Simulation summary

With r2SCAN, we obtain for tetragonal Ga1 Ti2 Zn1 [No. 123] a calculated Eg of 0.00 eV. With r²SCAN+rVV10 shifted to the HSE06 gap, we obtain for BaAg2PbCl6 [R3] a photon energy hν at the 1 per micron onset of direct absorption of 4.35 eV, a calculated onset–gap separation (E_onset − E_gap) of 0.37 eV, a photon energy hν at the 10 per micron onset of direct absorption of 5.09 eV, an α_direct at λ = 589 nm of 0.00 per μm and an ideal PCE at 0.5 μm absorber thickness (direct transitions only) of 0.0 %. With r²SCAN+U, we obtain for monoclinic Cu2 Li2 O6 Te1 [No. 12] an average volume per atom of 10.7 Å^3/atom. With r2SCAN, we obtain for KLuTa6Cl18 [R3] a mean Bader basin volume V_Bader of K of 23.2 Å3, a mean Bader basin volume V_Bader of Lu of 13.5 Å3, a mean Bader basin volume V_Bader of Ta of 13.8 Å3 and a mean Bader basin volume V_Bader of Cl of 27.6 Å3.